1. amine-functionalized monoclinic HfO2(001) bearing 3.8 bridging NH2 and 3.8 bridging OH groups per square nanometer, HfCl4 adsorbed on a full inhibitor layer of aniline (bound by aniline + NH2* → C6H6N* + NH3; 3.8 per nm²), less one molecule per cell,, A = 1.06 nm², P = 10 Pa: transition-state theory on r2SCAN+rVV10 (remark: not checked against measurements; the slab has a lower form; with estimated vibrations) base-10 logarithm of the equilibrium fractional coverage of the intact adsorbate at 250 °C, without reactions 0.0
2. bare W(110) slab, Mo(CO)6 adsorbed on a full inhibitor layer of (dimethylamino)dimethyl(octyl)silane (bound by SiMe2(nOct)(NMe2) → SiC11H26N* + CH3*; 1.3 per nm²), A = 1.48 nm², P = 10 Pa: transition-state theory on rev-vdW-DF2//r2SCAN+rVV10 (remark: not checked against measurements; it binds more strongly between the inhibitors; with estimated vibrations) base-10 logarithm of the equilibrium fractional coverage of the intact adsorbate at 250 °C, without reactions -7.9